crystal, system, method, remark, E_seg relative to a substitutional site in bulk Si (negative if bound) [eV]
B substituting for Si at the Σ9 (221)[1-10] symmetric tilt grain boundary in diamond-cubic Si, "solute on the Si sublattice 1.6 Å from the boundary plane, charge state 0, coverage one atom per 1.33 nm²", r²SCAN, "not checked against measurements; its zero is rough, as the thin grains aren't like the bulk; a carrier is delocalized, so it depends on the cell's size", -0.16